Computed values

half-Heusler RhScTe / r²SCAN+rVV10 / bulk modulus B_0 125 GPa